DFT results

With DFT (LDA), we obtain for NbK2FrO4 (I-42m) a reciprocal of the direction-averaged inverse hole effective mass of 2.814 m₀.

With r²SCAN+rVV10, we obtain for Sn replacing Bi (SnBi) in BiKO2 (C2/c) (sublattice concentration 1/8) an energy of substitution of 0.1 eV.

With DFT-PBEsol, we obtain for a neutral Pd vacancy (VPd) in SnPd4BaP2 (P4/mmm) (32-atom cell, μi = μi(pure element)) an energy of formation of 1.3 eV.

With DFT-r2SCAN, we obtain for RuTi3 (Cmcm) an atomic volume of 16 A^3/atom.